DFT results

Formula & Space group & Functional & Undoped Seebeck coefficient with scattering by density of states (600 K) [μV/K] & Undoped Seebeck coefficient with scattering by density of states (900 K) [μV/K] \\
\hline
Cu2HgSnS4 & Pmn21 & HSE06 with spin–orbit coupling & -607 & -395 \\